Computed values

Q: What does r²SCAN+rVV10 with HSE06 band edges give for a substitutional B impurity at the Ge site (BGe) in cristobalite-like GeSe<sub>2</sub> (No. 122) (Δμ<sub>i</sub> = 0 for all elements, relative to the elemental phases) (remark: not checked against measurements)?
A: The formation energy with the Fermi level at midgap is 0.59 eV and the energetically most favorable charge state, Fermi level halfway between VBM and CBM is -1 e.

Q: What does DFT-HSE06 give for a substitutional C impurity at the As site (CAs) in c-BAs (Δμ<sub>i</sub> = 0 for all elements, relative to the elemental phases) (remark: not checked against measurements)?
A: The formation energy with the Fermi level at midgap is 1.77 eV, the energetically most favorable charge state, Fermi level halfway between VBM and CBM is -1 e and the formation energy E<sub>f</sub> of the defect with charge -1 for a Fermi level at the top of the valence band is 2.69 eV.

Q: What does r²SCAN with HSE06 band edges give for a substitutional S impurity at the F site (SF) in alpha-AlF<sub>3</sub> (No. 167) (Δμ<sub>i</sub> = 0 for all elements, relative to the elemental phases) (remark: not checked against measurements)?
A: The formation energy with the Fermi level at midgap is 7.05 eV and the energetically most favorable charge state, Fermi level halfway between VBM and CBM is 0.00 e.

Q: What does r²SCAN with HSE06 band edges give for an Al interstitial (Al<sub>i</sub>) in monoclinic ZrO<sub>2</sub> (Δμ<sub>i</sub> = 0 for all elements, relative to the elemental phases) (remark: a lower state may be missing; not checked against measurements)?
A: The formation energy with the Fermi level at midgap is -1.58 eV and the energetically most favorable charge state, Fermi level halfway between VBM and CBM is 3 e.

Task: estimate the rev-vdW-DF2 with HSE06 band edges result for a substitutional P impurity at the N site (PN) in h-BN (No. 194) (Δμ<sub>i</sub> = 0 for all elements, relative to the elemental phases) (remark: not converged with the cell's size; not checked against measurements).
Answer: formation energy with the Fermi level at midgap 5.33 eV and energetically most favorable charge state, Fermi level halfway between VBM and CBM 0.00 e

Q: What does rev-vdW-DF2 with HSE06 band edges give for a F interstitial (F<sub>i</sub>) in As<sub>2</sub>Se<sub>3</sub> (No. 12) (Δμ<sub>i</sub> = 0 for all elements, relative to the elemental phases) (remark: a lower state may be missing; not checked against measurements)?
A: The formation energy with the Fermi level at midgap is -1.79 eV and the energetically most favorable charge state, Fermi level halfway between VBM and CBM is -1 e.

Task: estimate the r²SCAN with HSE06 band edges result for interstitial Au in alpha-quartz SiO2 (P3221) (with the pure elements as reservoirs) (remark: a lower state may be missing; not checked against measurements).
Answer: formation energy with the Fermi level at midgap 4.11 eV and energetically most favorable charge state, Fermi level halfway between VBM and CBM 1 e

Q: What does rev-vdW-DF2 with HSE06 band edges give for a substitutional Na impurity at the Si site (NaSi) in 4H-SiC (substitutional 2a site bonded to 4 C, mean bond length at the site 1.88 Å, atoms exchanged with the pure elemental phases) (remark: not converged with the cell's size; not checked against measurements)?
A: The formation energy with the Fermi level at midgap is 7.08 eV and the energetically most favorable charge state, Fermi level halfway between VBM and CBM is -1 e.

Q: What does rev-vdW-DF2 with HSE06 band edges give for a N interstitial (N<sub>i</sub>) in 2H-WS<sub>2</sub> (No. 194) (Δμ<sub>i</sub> = 0 for all elements, relative to the elemental phases) (remark: a lower state may be missing; not checked against measurements)?
A: The formation energy with the Fermi level at midgap is 2.25 eV and the energetically most favorable charge state, Fermi level halfway between VBM and CBM is -1 e.

Task: estimate the r²SCAN with HSE06 band edges result for a substitutional Y impurity at the Ti site (YTi) in anatase TiO<sub>2</sub> (No. 141) (Δμ<sub>i</sub> = 0 for all elements, relative to the elemental phases) (remark: not checked against measurements).
Answer: formation energy with the Fermi level at midgap 1.43 eV and energetically most favorable charge state, Fermi level halfway between VBM and CBM -1 e

Q: What does r²SCAN+rVV10 with HSE06 band edges give for a substitutional Cr impurity at the Mo site (CrMo) in 2H-MoS<sub>2</sub> (No. 194) (Δμ<sub>i</sub> = 0 for all elements, relative to the elemental phases) (remark: not checked against measurements)?
A: The formation energy with the Fermi level at midgap is 1.16 eV and the energetically most favorable charge state, Fermi level halfway between VBM and CBM is 0.00 e.

Task: estimate the r²SCAN with HSE06 band edges result for a substitutional N impurity at the Si site (NSi) in beta-MoSi<sub>2</sub> (No. 180) (Δμ<sub>i</sub> = 0 for all elements, relative to the elemental phases) (remark: an unsure finite-size correction; not checked against measurements).
Answer: formation energy with the Fermi level at midgap 2.52 eV and energetically most favorable charge state, Fermi level halfway between VBM and CBM -5 e

Task: estimate the rev-vdW-DF2 with HSE06 band edges result for a substitutional Na impurity at the Cu site (NaCu) in cuprite Cu<sub>2</sub>O (Δμ<sub>i</sub> = 0 for all elements, relative to the elemental phases) (remark: not converged with the cell's size; not checked against measurements).
Answer: formation energy with the Fermi level at midgap -1.17 eV and energetically most favorable charge state, Fermi level halfway between VBM and CBM 0.00 e

Q: What does rev-vdW-DF2 with HSE06 band edges give for a substitutional Si impurity at the As site (SiAs) in zinc-blende GaAs (Δμ<sub>i</sub> = 0 for all elements, relative to the elemental phases) (remark: not checked against measurements)?
A: The formation energy with the Fermi level at midgap is 0.99 eV and the energetically most favorable charge state, Fermi level halfway between VBM and CBM is -1 e.

Task: estimate the r²SCAN+rVV10 with HSE06 band edges result for a substitutional B impurity at the Se site (BSe) in γ-InSe (No. 160) (substitutional 3a site bonded to 3 In, mean bond length at the site 2.65 Å, atoms exchanged with the pure elemental phases) (remark: not checked against measurements).
Answer: formation energy with the Fermi level at midgap 4.36 eV and energetically most favorable charge state, Fermi level halfway between VBM and CBM -1 e

Q: What does rev-vdW-DF2 with HSE06 band edges give for a W interstitial (W<sub>i</sub>) in α-Al<sub>2</sub>O<sub>3</sub> (Δμ<sub>i</sub> = 0 for all elements, relative to the elemental phases) (remark: a lower state may be missing; an unsure finite-size correction; the guest may have taken a host atom's site; not checked against measurements)?
A: The formation energy with the Fermi level at midgap is 10.42 eV and the energetically most favorable charge state, Fermi level halfway between VBM and CBM is 3 e.